Computed values

Au6PdHf (space group C2/m, #12) was studied in DFT (r2SCAN), where its ρλ along the worst axis equals 16.8 ×10⁻¹⁶ Ω m².

Within r²SCAN+rVV10, Na2In2GeS6 (space group Cc) is found to have a B0 of 25 GPa.

Within DFT (r2SCAN), Ca2SeF2 (space group I4/mmm, #139) is found to have an EFG Vzz (F) of 1.36 ×10²¹ V/m² and an asymmetry parameter of the electric field gradient at F of 0.00.

IrCrF6 (space group R-3, #148) was studied in hybrid DFT (HSE06), where its maximum absolute site-projected moment within Cr spheres equals 2.44 μ_B.

KBeP (space group Pnma) was studied in DFT (r2SCAN), where its 11 component of the elastic stiffness tensor in Voigt notation equals 34.6 GPa, its 12 component of the elastic stiffness tensor in Voigt notation equals 0.3 GPa, its 13 component of the elastic stiffness tensor in Voigt notation equals 27.8 GPa, its 22 component of the elastic stiffness tensor in Voigt notation equals 150 GPa, its 23 component of the elastic stiffness tensor in Voigt notation equals 7.3 GPa and its 33 component of the elastic stiffness tensor in Voigt notation equals 40.4 GPa.

Within r²SCAN+rVV10, NbSiTe (space group P4/nmm) is found to have a Nb 4d electron count per atom (filled states) of 4.4, a mean energy of the filled niobium 4d states measured from the Fermi level of -2.85 eV, a Si 3p electron count per atom (filled states) of 2.7, a Te 5s electron count per atom (filled states) of 1.8, a mean energy of the filled tellurium 5s states measured from the Fermi level of -11.83 eV and a Te 5p electron count per atom (filled states) of 4.2.

Within r²SCAN+U, Ti2Fe4O9 (space group P1, #1) is found to have a distance to the convex hull of 35 meV/atom and a mass density of 4.92 g/cc.

Within DFT (r2SCAN), NaLu(CO3)2 (space group C2/c) is found to have a Lu 5d electron count per atom (filled states) of 1.2, an occupied Lu 5d band center relative to the valence band maximum of -4.20 eV, a Lu 4f electron count per atom (filled states) of 14, an occupied Lu 4f band center relative to the valence band maximum of -2.06 eV, a C 2p electron count per atom (filled states) of 1.4 and an occupied C 2p band center relative to the valence band maximum of -5.96 eV.